First-principles data

At the transition-state theory on rev-vdW-DF2//r2SCAN+rVV10 level, the reaction PH2* → PH* + H* (decomposition of an adsorbed fragment; the group's H moves to a surface Ge atom that is two bonds from its site, and its P atom bonds to a surface Ge atom that is two bonds from its site) at the two atoms of one dimer (Ge-PH2 and Ge-H) on otherwise clean Ge(001)-2×1, strained by −3.0% in its plane (2.41 nm² cell) (remark: r2SCAN+rVV10 missed its lab check on barriers; may be too high, as neighbouring dimers tilt alike at a saddle) shows a log10[k(300 °C)/s⁻¹] of 3.7, a log10[k(400 °C)/s⁻¹] of 5.1 and a log10[k(500 °C)/s⁻¹] of 6.2.
At the transition-state theory on HSE06-D3(BJ)//r2SCAN+rVV10 with a ωB97M-V cluster correction level, the etch step (*O)2Si(OH)2 + H2O(g) + H2O(g) → (*O)Si(OH)3 + *OH + H2O(g) (H2O breaking the Si-O back bond, with a second H2O as the proton's relay; once the site has reacted with 1 H2O) on α-cristobalite SiO2(101) with 4.9 NH2 per 100 Å² (1.63 nm² cell) (remark: r2SCAN+rVV10 missed its lab check on barriers; a higher saddle may lie on the way; a lower path may exist; the products lie above the transition state; the surface is metastable, as it has a lower form) shows a log10 of the forward rate constant (s⁻¹) at 25 °C, starting from the adsorbed reactant of -7.3, a log10 of the forward rate constant (s⁻¹) at 250 °C, starting from the adsorbed reactant of 0.2 and a log10 of the forward rate constant (s⁻¹) at 600 °C, starting from the adsorbed reactant of 4.1.
At the transition-state theory on r2SCAN+rVV10 level, the etch step (*N)2(*NH)SiF + HF(g) + HF(g) → (*N)(*NH)SiF2 + *NH + HF(g) (HF breaking the Si-N back bond (to *N), with a second HF as the proton's relay) on amorphous Si3N4 functionalized with NH2 (4.3/nm²) and NH (4.3/nm²) (at the Si that starts bonded to F at 1.61, N at 1.70, N at 1.78 and N at 1.82 Å, whose 1.78 Å bond breaks, 1.16 nm² cell) (remark: this method missed its lab check on barriers; a higher saddle may lie on the way; a proton is already shared or passed in the adsorbed state; its edge-sharing tetrahedra may be unusually reactive; one patch of a glass that a learned potential made; one site of one small amorphous model; the surface is metastable, as it has a lower form) shows a log10 of the forward rate constant (s⁻¹) at 25 °C, starting from the adsorbed reactant of -14.4, a log10 of the forward rate constant (s⁻¹) at 250 °C, starting from the adsorbed reactant of -2.7 and a log10 of the forward rate constant (s⁻¹) at 600 °C, starting from the adsorbed reactant of 3.5.
At the transition-state theory on HSE06-D3(BJ)//r2SCAN+rVV10 level, the reaction N2H4(g) → NH2* + NH2* (dissociative adsorption; NH2 goes to the Al adatom and NH2 to the Al rest atom) at an adatom and the nearest rest atom (bare Al and bare Al) on bare AlN(0001)-2×2 surface with Al adatoms (1.00 nm² cell) (remark: r2SCAN+rVV10 missed its lab check on barriers; an electron probably moves on adsorption; the surface has already gained unpaired spins) shows a base-10 logarithm of the rate constant (s⁻¹) at 1100 °C, with the adsorbed state as the initial state of 10.5, a base-10 logarithm of the rate constant (s⁻¹) at 1350 °C, with the adsorbed state as the initial state of 11.0 and a base-10 logarithm of the rate constant (s⁻¹) at 1600 °C, with the adsorbed state as the initial state of 11.3.